DFT results

Co₃Te₄ [No. 227], +2% biaxial strain in the (001) plane by PBE => density 7.617 g/cm3, average nearest-neighbor distance 2.478 Å, shortest Te nearest-neighbour distance 2.444 Å, longest center-to-vertex distance in the Te coordination polyhedron 2.585 Å, lattice strain Δd/d_0 of the (001) planes -2.127 %